Task: estimate the r2SCAN meta-GGA result for Pt2Zn3Sn2 [P63/mmc].
Answer: reflectance (450 nm) 55 %, reflectance (550 nm) 54 %, reflectance (633 nm) 57 % and reflectance (650 nm) 58 %

Q: What does r2SCAN+rVV10 give for Y3ZrSb5 [P63/mcm]?
A: The resistivity times mean free path along worst axis is 47.2 ×10⁻¹⁶ Ω m².